Simulation summary

With PBEsol on r2SCAN geometries, we obtain for the recoil ejection of HfCl from the surface of reconstructed bare m-HfO₂ (001), with O swapped for 2 Cl at 2.8 nm⁻² (collective outward-normal kick to HfCl including bridging ligands, 4 Hf-O, 1 Hf-Cl and 1 Cl-Hf surface bonds, Hf 3.39 Å below the highest atom, 1.06 nm² cell, 0 K) (remark: not checked against measurements) an unrelaxed removal energy of neutral HfCl (all atoms fixed) of 20.68 eV.